{"compound": "Ga2PAs", "space_group": "Pmc2_1, No. 26", "system": "uniaxial strain ∥ [010]: +3.6%", "method": "GFN1-xTB (tight binding)", "energy relative to the unstrained cell [meV/atom]": 8.316, "uniaxial stress, positive in tension [GPa]": 3.192}
{"compound": "Nb2TiCN2", "space_group": "Imm2, No. 44", "system": "uniaxial strain ∥ [001]: +2.25%", "method": "PET-OMAD-S (machine-learned potential)", "energy relative to the unstrained cell [meV/atom]": 5.592, "uniaxial stress, positive in tension [GPa]": 7.734}
{"compound": "KCaCO3F", "space_group": "P-6m2", "system": "-1% biaxial strain in the (0001) plane", "method": "DFT-PBE", "energy relative to the unstrained cell [meV/atom]": 1.379, "mean in-plane stress, positive in tension [GPa]": -1.185}
{"compound": "CaZnO2 (calcium zinc oxide)", "space_group": "P3m1, No. 156", "system": "(11-20)-plane biaxial strain: -3%", "method": "rigid-ion Morse (force field)", "energy relative to the unstrained cell [meV/atom]": 7.374, "mean in-plane stress, positive in tension [GPa]": -2.167}